Calculations on a neutral O interstitial in BaSrRu2O6 in Amm2 (30-atom cell, from the pure elements) with DFT-PBEsol yield a formation energy of 1.13 eV.
Calculations on a neutral S vacancy (site 3 of 3) in MoSTe in Cm (27-atom cell, from the pure elements) with r2SCAN+rVV10 yield a formation energy of 3.66 eV.
With optB88-vdW, we obtain for a neutral Se vacancy (site 2 of 3) in Nb2SSe3 in P-6m2 (36-atom cell, from the pure elements) (remark: doubtful: it includes the strain energy of another functional's geometry) a formation energy of 2.38 eV.
Calculations on a neutral missing O atom in NiP2O6 (nickel(II) metaphosphate) in P-31m, trigonal (relative to the pure elements, supercell of 27 atoms) with DFT-PBEsol (remark: not the ground state) yield a formation energy of 5.08 eV.
Calculations on a neutral Zn interstitial in Hg2ZnTeS2 in Cm (30-atom cell, from the pure elements) with DFT (LDA) (remark: doubtful: it includes the strain energy of another functional's geometry) yield a formation energy of 0.99 eV.
With DFT (LDA), we obtain for a neutral H interstitial defect in Si11Sn in R3, rhombohedral (Si-rich environment, 24 atoms per supercell) a formation energy of 1.15 eV.
Calculations on neutral antisite Mo on the S sublattice (next to 3 Mo) in MoS4W in P-6m2, hexagonal (relative to the pure elements, supercell of 24 atoms) with DFT-r2SCAN (remark: doubtful: it includes the strain energy of another functional's geometry) yield a formation energy of 4.96 eV.
Calculations on a neutral missing Ga atom in spinel zinc gallium oxide in Fd-3m, cubic (relative to the pure elements, supercell of 28 atoms) with DFT-PBEsol yield a formation energy of 9.13 eV.
Calculations on a neutral missing La atom in LaTh3Zn2 in Fmm2, orthorhombic (relative to the pure elements, supercell of 24 atoms) with r2SCAN+D3(BJ) yield a formation energy of 2.63 eV.
With PET-OMat-S (machine-learned potential), we obtain for a neutral O vacancy in wurtzite CdO in P63mc (36-atom cell, Cd-rich) a formation energy of 0.50 eV.
Calculations on a neutral missing Ge atom (site 1 of 2) in Ge2HfO8Zr in I-4, tetragonal (relative to the pure elements, supercell of 24 atoms) with MACE-MPA-0 (machine-learned potential) yield a formation energy of 10.35 eV.
With DFT-PBEsol, we obtain for a neutral missing Hf atom (6-fold site) in Hf2Mn in Fd-3m, cubic (Hf-rich environment, 24 atoms per supercell) a formation energy of 3.07 eV.
With PET-OMat-S (machine-learned potential), we obtain for a neutral S-on-Se antisite in Zn2SSe in R3m (28-atom cell, from the pure elements) a formation energy of -0.24 eV.
With DFT-PBE, we obtain for a neutral H interstitial defect in BeNi in P4/mmm, tetragonal (-0.8% biaxial (001) strain, 32-atom supercell, Be-rich conditions) (remark: doubtful: it includes the strain energy of another functional's geometry) a formation energy of 0.85 eV.
Calculations on neutral antisite S on the Sn sublattice (site 2 of 4) in S3SeSn2 in P3m1, trigonal (relative to the pure elements, supercell of 36 atoms) with r2SCAN+rVV10 (remark: doubtful: it includes the strain energy of another functional's geometry) yield a formation energy of 2.72 eV.
With DFT-r2SCAN, we obtain for neutral antisite Te on the Pt sublattice in PtSeTe in P3m1, trigonal (relative to the pure elements, supercell of 27 atoms) (remark: doubtful: it includes the strain energy of another functional's geometry) a formation energy of 2.31 eV.
With SevenNet-l3i5 (machine-learned potential), we obtain for a neutral missing Mo atom in MoSi4W in Cmmm, orthorhombic (relative to the pure elements, supercell of 36 atoms) a formation energy of 3.12 eV.
Calculations on a neutral missing S atom in OSTi2 in Imm2, orthorhombic (relative to the pure elements, supercell of 32 atoms) with DFT-PBEsol yield a formation energy of 3.88 eV.
With DFT-r2SCAN, we obtain for a neutral Cu interstitial defect in rocksalt magnesium selenide (Se-rich environment, 54 atoms per supercell) a formation energy of 2.51 eV.
Calculations on a neutral Cu-on-Ni antisite in CoNiCu4 in R-3m (24-atom cell, from the pure elements) with DFT-PBEsol (remark: doubtful: it includes the strain energy of another functional's geometry) yield a formation energy of -0.24 eV.
Calculations on a neutral missing Ti atom (next to 3 C and 3 N) in CHf2N3Ti2 in R3m, rhombohedral (relative to the pure elements, supercell of 32 atoms) with DFT (LDA) (remark: doubtful: it includes the strain energy of another functional's geometry) yield a formation energy of 6.13 eV.
Calculations on a neutral missing Sb atom (site 7 of 7) in Al2Ga4InSb7 in Cm, monoclinic (relative to the pure elements, supercell of 42 atoms) with DFT-PBEsol (remark: doubtful) yield a formation energy of 2.69 eV.
Calculations on a neutral missing S atom in SSe3Ti2 in P3m1, trigonal (relative to the pure elements, supercell of 24 atoms) with MACE-MPA-0 (machine-learned potential) (remark: doubtful: it includes the strain energy of another functional's geometry) yield a formation energy of 2.33 eV.
Calculations on a neutral missing P atom in zincblende indium monophosphide in F-43m, cubic (In-rich environment, 32 atoms per supercell) with PBE+D3 (remark: doubtful: it includes the strain energy of another functional's geometry) yield a formation energy of 2.00 eV.